At the r²SCAN level, interstitial Cr in ordered Ga0.875Al0.125As (space group F-43m) (ordered phase of the alloy) shows a Bader charge of the Cr atom (defect charge +1) of 0.77 e.
At the r2SCAN+rVV10 level, the ligand transfer F* + Ga(NMe2)3 → NMe2* + GaF(NMe2)2, which hands NMe2 to a top Zr atom (originally bonded to 6 F) on β-ZrF4(100) surface (1.54 nm² surface cell) (remark: this method missed its lab check on barriers; a lower path may exist; a more strongly bound state lies off this path) shows an overall barrier (largest rise from any state to a later one, desorption included) of 1.85 eV.
According to HSE, an O vacancy in amorphous In-Ga-Zn oxide (In:Ga:Zn = 2:1:1) (171-atom sample no. 2) (remark: a learned potential made the glass; not checked against measurements; the RPA puts such levels lower in energy) has a transition level below conduction band (+2/0, between each charge's most stable site) of -0.47 eV.
According to HSE, near-interfacial O_i defect in an a-HfO2/a-InGa3Zn2O8 stack (distance to interface 2 = 4.1 Å, in a-HfO2, local coordination 2 Hf + 1 O at q = 0, 5 Hf at q = -2) (remark: one site in one model; its depth differs with its charge) has a net spin moment (charge state -1) of 1 μB, a length of the O atom's shortest bond, to Hf (charge state -1) of 2.082 Å, an intrinsic atomic orbital (IAO) charge of the O atom (charge state -1) of -0.62 e and a largest Hirshfeld spin of one atom, on O (charge state -1) of 0.55 μB.
According to r2SCAN ΔSCF on HSE06 geometries, an O atom (bonded to 1 H at 0.96 Å and 1 Si at 1.61 Å with an angle of 117°; bonded to the added H; 1.8 Å into the amorphous SiO2 from the interface) at interstitial H (charge +1; 2.3 Å into the amorphous SiO2 from the interface) in a stack of amorphous Al2O3 film on amorphous SiO2 (remark: atoms' shifts narrowly missed their lab check; one small model of the interface; includes a wider rearrangement of the stack) has a core-level O 1s binding-energy shift (relative to the same atom without the defect) of 0.74 eV.
At the ωB97M-V/SMD//B3LYP-D4 level, the first transition state in the aqueous cleavage of the Si-O bond of SiF-O at a corner of the prism Si6O9, on the edge between its two triangles, whose other corners bear H (a cluster model of SiO2) by HF with H3O⁺ (3 further explicit waters, etchant at 1 mol/L, its parts already together, associative path; at this point: Si-F forms and H transfer) shows a Si-O Wiberg bond order (bond to the leaving group) of 0.70, an intrinsic atomic orbital charge on the central Si of 1.97 e, an intrinsic atomic orbital charge on the leaving O of -1.00 e and a Si-F Wiberg bond order (forming bond) of 0.19.
At the r2SCAN+rVV10 level, the band of the twist of SiH2 bonded to Cl and Si (one mode per cell) at the reacting site after the step SiH3Cl(g) → SiH2Cl* + H* (at the two atoms of one dimer (bare Si and bare Si)) on bare silicon (001) surface with a 2×1 reconstruction (cell area 2.4 nm²) (remark: not checked against measurements; the product may have lower forms) shows an infrared intensity (per cell, field normal to the surface) of 0.8 km/mol.
At the DD-r2SCAN level, the P–Al complex (P(N)–Al(Ga)) in hexagonal gallium nitride (total magnetic moment 1 μB for q = +1 and 0 μB for q = 0) (remark: the pair isn't bound at some charges) shows a mass-weighted displacement ΔQ between the charge states (+1/0) of 1.28 amu^½ Å and a largest displacement of an atom between the charge states (+1/0) of 0.08 Å.
According to r2SCAN+rVV10, an O atom (bonded to C, and to 2 Mo of the surface) of intact adsorbed COS on clean Mo(110) surface (adsorption density 0.89 nm⁻²) (remark: partly dissociated, with a bond stretched by over 18%; at best metastable, as a reacted form is lower) has a bond length O-C of 1.35 Å, a shortest bond length O-Mo (to the surface) of 2.13 Å, a longest bond length O-Mo (to the surface) of 2.28 Å and a height above the adsorbate-free surface's top heavy atom of 1.8 Å.
At the HSE06 ΔSCF on r2SCAN geometries level, Cl on C's site next to Sc on Si's site in 4H-SiC (space group P63mc) (4H polytype, charge +2, on the C site with 4 Si at 1.89 Å and the Si site with 4 C at 1.88 to 1.89 Å, atom: Cl with 3 Si at 2.28 Å and 1 Sc at 2.49 Å, part of the defect) (remark: such values missed their lab check, which had only other elements) shows a core-level Cl 2p binding-energy shift (relative to Cl on C's site at charge +3) of -0.39 eV.
At the RPBE level, the Si vacancy on Si-terminated ThSi2-type LaSi2(101) (ideal cut) (remark: the same calculation in r2SCAN missed its lab check on pure metals' adatoms; its lowest form is 2 × Si vacancy plus Si adatom; a lower path may exist; a lower form of the defect may exist; may not be converged with the cell's size; another, rearranged cut of this plane is lower; this ideal face wouldn't be stable in equilibrium) shows a migration barrier (across [010]) of 1.92 eV and a saddle-point energy relative to the unreconstructed defect (across [010]) of 1.81 eV.
At the r²SCAN level, Mg and Hf co-doped wurtzite AlN (8.33% and 8.33% of cation sites, respectively) ((0001) film, +3% biaxial strain, Al40Mg4Hf4N48 SQS cell, homogeneous polarization switching via the h-BN-like structure) (remark: the same calculation in r2SCAN+rVV10 missed its lab check; real films switch at far lower fields) shows an intrinsic coercive field from the path's steepest slope (forward) of 16.6 MV/cm and an intrinsic coercive field from the path's steepest slope (backward) of 16.4 MV/cm.